rock-salt TiN [Fm-3m], (001) surface, 4.3 Å film by PET-MAD-S 1.6 (machine-learned potential) => surface energy per unit area 1.5 J/m²
CuNiAl [I4mm], (100) surface, 7.4 Å film by DFT-PBEsol (remark: doubtful: it includes the strain energy of another functional's geometry) => surface energy per unit area 2.2 J/m²
W(110) surface, 8.9-Å-thick slab by EAM (force field) => surface energy per unit area 2.3 J/m² [observed: W (Im-3m): mean surface energy = 2.9 J/m² (crystal-vapor)]
Ga₂NP(112̄0) surface [No. 156], 3.5-Å-thick slab by PET-OMat-S (machine-learned potential) => surface energy per unit area 0.2 J/m²
cubic AlN(110) surface [No. 216], 6.2-Å-thick slab by DFT-r2SCAN (remark: doubtful: it includes the strain energy of another functional's geometry) => surface energy per unit area 2.5 J/m²
Hf₂Ag(100) surface [No. 139], 6.4-Å-thick slab by DFT-PBEsol (remark: doubtful: it includes the strain energy of another functional's geometry) => surface energy per unit area 2.2 J/m²
Fe₂PtNi(110) surface [No. 47], 6.4-Å-thick slab by DFT-PBEsol => surface energy per unit area 2.2 J/m²
fluorite CaF₂(111) surface, 9.4-Å-thick slab by PET-MAD-S 1.6 (machine-learned potential) => surface energy per unit area 0.5 J/m² [observed: surface energy = 0.45 J/m² (single crystal, (111) face, low temperature, cleavage)]
B4 MgSe(112̄0) surface, 8.4-Å-thick slab by PBEsol+D3 (remark: doubtful: it includes the strain energy of another functional's geometry) => surface energy per unit area 0.6 J/m²
AuCrS₂(112̄0) surface [No. 166], 7.1-Å-thick slab by PET-OMat-S (machine-learned potential) => surface energy per unit area 0.6 J/m²
9R-ZnS(112̄0) surface, 7.7-Å-thick slab by DFT-PBE => surface energy per unit area 0.4 J/m²
WMoSi4 [Cmme], (110) surface, 5.9 Å film by PET-OMAD-S (machine-learned potential) => surface energy per unit area 2.7 J/m²
LuAgSe₂(001) surface [No. 19], 13.4-Å-thick slab by MACE-MPA-0 (machine-learned potential) => surface energy per unit area 0.4 J/m²
NaFeAs(100) surface [No. 129], 7.9-Å-thick slab by SevenNet-l3i5 (machine-learned potential) => surface energy per unit area 0.6 J/m²
CoAuSe₄(010) surface [No. 14], 6.0-Å-thick slab by DFT-r2SCAN (remark: doubtful: it includes the strain energy of another functional's geometry) => surface energy per unit area 0.4 J/m²
Ta₂W₂Mo(010) surface [No. 42], 4.6-Å-thick slab by PET-MAD-S 1.6 (machine-learned potential) => surface energy per unit area 3.0 J/m²
Rb₂S₃(100) surface [No. 36], 7.4-Å-thick slab by DFT-PBE (remark: doubtful: it includes the strain energy of another functional's geometry) => surface energy per unit area 0.3 J/m²
Li₂GaPTe(110) surface [No. 123], 5.0-Å-thick slab by DFT-PBEsol => surface energy per unit area 0.4 J/m²
Mg₃ZnO₄(112̄0) surface [No. 166], 7.6-Å-thick slab by PET-OMat-S (machine-learned potential) => surface energy per unit area 1.9 J/m²
SnSiO4 [Pmn21], (100) surface, 4.4 Å film by PBE+D3(BJ) (remark: doubtful: it includes the strain energy of another functional's geometry) => surface energy per unit area 1.9 J/m²
Al2Cu [Immm], (001) surface, 4.1 Å film by EAM (force field) => surface energy per unit area 1.2 J/m²
PtPdSi₂(001) surface [No. 11], 18.2-Å-thick slab by DFT-r2SCAN (remark: doubtful: it includes the strain energy of another functional's geometry) => surface energy per unit area 1.7 J/m²
AgAl₃(010) surface [No. 166], 4.3-Å-thick slab by PET-OMat-S (machine-learned potential) => surface energy per unit area 0.9 J/m²
BPC₂(110) surface [No. 17], 5.7-Å-thick slab by PET-OMat-S (machine-learned potential) => surface energy per unit area 1.6 J/m²